DFT results

When ThGe2 (space group Cmcm) is calculated with r2SCAN meta-GGA, the formation energy is -0.65 eV/atom.
We ran r2SCAN meta-GGA on cubic IrO3 (iridium(VI) oxide) (space group Im-3, cubic) and found that its formation energy is -0.53 eV/atom.
When the (100) facet of orthorhombic IrAsSe (space group Pca21, orthorhombic) is calculated with r2SCAN+rVV10, the surface energy is 1.62 J/m2.
We ran r2SCAN meta-GGA on Mg2InN (space group Cmcm) and found that its formation energy is -0.56 eV/atom.